Simulation summary

* Al₂CoMn (space group #123): DFT (PBE) net magnetic moment 0.54 μB per atom
* PdPt2Ni (space group Pmmm): WC net magnetic moment 0.40 μB per atom
* O'3-NaNiO2 (space group C2/m), (100) surface, 7.5 Å film: DFT (PBEsol) net magnetic moment 0.25 μB per atom
* CeCu2SiGe (space group I4mm), (100) surface, 4.1 Å film: DFT (PBEsol) (remark: doubtful) net magnetic moment 0.17 μB per atom
* MnNbAs2 (space group P-3m1): PW91 net magnetic moment 0.52 μB per atom
* Bi₂FeSe₄ (space group #166): rev-vdW-DF2 net magnetic moment 0.57 μB per atom
* HfTaZr2Fe8 (space group P3m1): RPBE net magnetic moment 0.92 μB per atom
* VF₄ (space group #14), 2D sheet, 2 layers: r2SCAN+D3(BJ) net magnetic moment 0.20 μB per atom
* fcc Ni(001), 3.5 Å film: DFT (PBEsol) net magnetic moment 0.68 μB per atom
* NiCu₅O₈ (space group #166): DFT (PBEsol) net magnetic moment 0.00 μB per atom
* Co₂Ru (space group #164): DFT (LDA) net magnetic moment 0.84 μB per atom
* tapiolite Ta₂FeO₆(100), 9.6 Å film: DFT (r2SCAN) net magnetic moment 0.44 μB per atom
* CoRh, (100)-cut slab, about 8 Å thick ({0001} on the underlying hexagonal axes): DFT (r2SCAN) net magnetic moment 1.49 μB per atom
* Ni₆CoMn (space group #123): DFT (PBEsol) net magnetic moment 1.09 μB per atom
* NiAs-type CrSb (space group P63/mmc): DFT (r2SCAN) net magnetic moment 1.54 μB per atom
* PdCrSb2 (space group P-3m1), (10-10) surface, 3.5 Å film: DFT (PBEsol) net magnetic moment 1.01 μB per atom